| Compound | System | Functional | Remark | Adsorption energy ΔE_ads (exothermic negative) [eV] | Adsorption energy relative to that on the clean surface (positive = destabilized) [eV] |
|---|---|---|---|---|---|
| atomic Cl adsorbed on Al/Ni-terminated NiAl(110) precovered with 5.3 C2H5 per nm² | 0.94 nm² of surface per periodic cell | rev-vdW-DF2 | this method missed its lab check on clean surfaces; the layer rearranges into a lower form than its reference | -3.39 | -0.07 |